{"compound": "K2Be2Si3O9", "space_group": "P21/c", "method": "r2SCAN", "effective mass of electrons at an angle of 10° to the crystallographic c axis [mₑ]": 0.52, "me* perpendicular to that axis [mₑ]": 0.53}
{"compound": "Ba3HfV2O9", "space_group": "C2", "method": "r2SCAN+U", "electron m* (∥ b) [mₑ]": 1.0, "electron m* at 20° relative to [101] [mₑ]": 1.6}